Within binary-encounter-Bethe (BEB) theory on Hartree-Fock orbitals with an ωB97M-V threshold, gaseous Sb(NH2)2 (name: diamidoantimony) (remark: this method missed its lab check) is found to have a peak value of the total electron ionisation cross-section Q_ion of 9.83 Å².
The band of the bend of OH bonded to Ga and In (the highest in wavenumber of 4 such; one mode per cell) at the reacting site after the step O-H* + WF6 → O-WF5* + HF on amorphous InGaZnO4 with a surface OH density of 6.9 nm⁻² (1.2 nm² per periodic cell) was studied in rev-vdW-DF2 (remark: not checked against measurements; one small patch, and a learned potential made the glass; the product may have lower forms), where its infrared intensity per cell for polarization perpendicular to the surface equals 3.6 km/mol.
silver (Ag) in Fm-3m (tensile axis ∥ [111], all other σij = 0) was studied in r²SCAN, where its E (small strain) equals 110 GPa.
Within LAK on r2SCAN geometries, Ta_Ga-doped α-Ga2O3 (R-3c) at 6.25% Ga-site occupancy (2.6×10^21 cm^-3) (regularly spaced neutral dopants, constrained to the pristine r2SCAN cell, no SO coupling) (remark: not checked against measurements; one dopant per cell can't show mixed charge states; dopant states pin the Fermi level, so the carrier count is an estimate) is found to have a number of free electrons donated by each dopant atom of 0.20.
Within HSE, a silicon–nitrogen defect pair (Si_Ge–N_Ge) in germanium (Ge) (expt. lattice, Q = 0, spin state S = 1/2, point symmetry ≈ Cs) is found to have a total spin population on the Ge atoms of 0.90 electrons, a total spin population on the N atoms of 0.09 electrons and a total spin population on the Si atoms of 0.01 electrons.
Substitutional arsenic on the oxygen site in baddeleyite (zirconia) (oxygen site having 3 zirconium neighbours, mean distance 2.09 Å, excess of spin-up over spin-down worth 0 μB at charge +7 and 1 μB at charge +6) was studied in HISS (remark: it has rearranged away from the named sites; one charge is never the lowest (negative U); an unsure charge correction; one vibration describes it poorly; such values missed their lab check), where its S (q = +7, from the q = +6 geometry) equals 64, its effective phonon energy at charge +7, +7/+6 configuration coordinate equals 37 meV, its S (q = +6, from the q = +7 geometry) equals 68 and its effective phonon energy at charge +6, +7/+6 configuration coordinate equals 29 meV.
Within PBE0-D3(BJ)//ωB97X-D3(BJ), the insertion reaction WCl5 + SiHCl → W(SiHCl2)Cl4 in the gas phase (remark: the same calculation in ωB97M-V missed its lab check on transition metals' reaction enthalpies; strong spin-orbit coupling is left out; the bond is only partly broken in the product) is found to have an enthalpy change from reactants to products at 298 K of -228.2 kJ mol⁻¹.
Within r2SCAN ΔSCF on r2SCAN+rVV10 geometries, a C atom (in C2H6ClSi; bonded to 3 H and Si; one of 2 alike) of reacted SiMe2Cl2 (split into C2H6ClSi (on Ti) and Cl (on Ti)) on bare TiN(100) (coverage 0.86 per nm²) (remark: not checked against measurements; other products may be lower) is found to have an initial-state part of the C 1s shift (relative to C bonded to 3 H and Si in gaseous SiMe2Cl2, after adding the adsorbate-free surface's work function) of -1.66 eV.
Within PBE0-D3(BJ)//ωB97X-D3(BJ), the gas-phase protolysis MoH2(EtCp)2 + HCOOH → MoH(EtCp)2(HCOO) + H2 (remark: the same calculation in ωB97M-V missed its lab check on transition metals' reaction enthalpies) is found to have an enthalpy change from reactants to products at 298 K of -14.7 kJ mol⁻¹.
Within HSE06 on r2SCAN geometries, heavily germanium-doped ZnO (P63mc, 2.78% of the zinc replaced, 1.2×10²¹ dopant atoms/cm³) (without spin-orbit coupling, r2SCAN cell size and shape kept as before doping, periodically spaced neutral dopants, local point group 3m) (remark: not checked against measurements; another form is close in energy, and other methods may prefer it) is found to have a host-core-aligned shift of the valence band maximum (VBM) with doping of -0.038 eV, a spectral weight PKm(k) of the valence band edge state of 88 %, an atom-projected weight of Ge at the valence band edge EV of 0.0 %, a dopant-induced CB edge shift (host-core reference) of -0.401 eV, a retained spectral weight at the conduction band minimum (CBM) of 95 % and a proportion of the CBM wavefunction residing on Ge of 4.1 %.
molybdenum-doped α-Ga2O3, R-3c, with Mo substituting for 1.56% of the Ga atoms (6.5×10²⁰ /cm³) (regularly spaced neutral dopants, constrained to the pristine r2SCAN cell, no SO coupling) was studied in TASK on r2SCAN geometries (remark: not checked against measurements), where its theoretical mean energy of the majority-spin in-gap impurity band above the valence band maximum equals 2.94 eV, its theoretical lowest energy of the dopant-induced majority-spin band in the gap, referenced to the top of the valence band equals 2.91 eV, its theoretical E_top − E_VBM of the majority-spin in-gap impurity band equals 3.01 eV, its in-gap impurity band filling (majority spin) equals 100 %, its Mo contribution to the majority-spin impurity band in the band gap equals 79 % and its weight on the first coordination shell of Mo of the majority-spin impurity band (IB) within the bandgap equals 13 %.
Within r²SCAN, a Zn atom (bonded to 4 O at 1.93 to 2.11 Å) in amorphous Ga-Zn oxide (Ga:Zn = 2:1) (defect-free, quenched sample 3) (remark: such values missed their lab check; a learned potential made the glass) is found to have a ⁶⁷Zn quadrupole coupling C_Q (eQV_zz/h) of 49.4 MHz and a quadrupolar asymmetry parameter ηQ of 0.33.
An O atom (bonded to 2 In and 1 Ga; 3.07 Å from the defect) at interstitial H (charge -1; as a hydroxyl; nearest metals In at 2.5 Å, Ga at 2.7 Å, In at 2.8 Å, In at 2.8 Å and Ga at 2.9 Å) in amorphous In-Ga mixed oxide with a molar In-to-Ga ratio of 2:1 was studied in HSE06 on r2SCAN geometries (remark: such values missed their lab check; a learned potential made the glass; it may ionize in a larger cell; metals trap two of the electrons, and in HSE06 such forms are almost never as stable as charge +1; includes a lasting rearrangement of the glass), where its ¹⁷O quadrupolar coupling constant C_Q equals 5.10 MHz.
Within optB88-vdW on rev-vdW-DF2 geometries, an ordered monolayer of the thiol C6H6S (R-SH → RS* + ½ H2, R = phenyl) on clean iridium (111) surface (remark: not checked against measurements; a thicker slab probably binds a little more strongly; a small difference, which magnifies errors) is found to have a reaction energy ΔEr per molecule inserted into the monolayer (from 3.93 to 4.49 molecules/nm², negative if downhill) of -0.4 eV and a reaction energy ΔEr per molecule inserted into the monolayer (from 4.49 to 5.24 molecules/nm², negative if downhill) of -0.5 eV.
Substitutional germanium on the molybdenum site in Mo3Al in Pm-3n (Δμi ≤ 0 and vacancy E_f ≥ 0 as the only bounds on the rich limits, no limits from other compounds) was studied in RPBE on r2SCAN geometries (remark: not checked against measurements), where its heat of solution of bulk germanium at the Mo-rich limit equals 1.56 eV and its heat of solution of bulk germanium at the Al-rich limit equals 1.26 eV.
Within r²SCAN, an O atom (neighbours Zn at 1.90 Å (which has 4 O), Zn at 1.93 Å (4 O), Zn at 1.97 Å (3 O), In at 2.22 Å (6 O); 3.11 Å from the defect) at interstitial H (charge -1; as H on metal; nearest metals Zn at 1.6 Å, In at 1.9 Å, Zn at 2.2 Å, Zn at 3.1 Å and In at 3.2 Å) in amorphous In-Zn oxide (In:Zn = 1:5) (remark: not checked against measurements; a learned potential made the glass; usually not the lowest form at this charge; includes a lasting rearrangement of the glass; without the cell's charged background, about 0.2 eV higher per unit of positive charge; with the core hole its sign may differ) is found to have an initial-state ΔBE(O 1s) vs. the O mean in the defect-free film of 0.10 eV and an O 1s binding energy shift without final-state effects, relative to the same atom in the absence of the defect of 0.48 eV.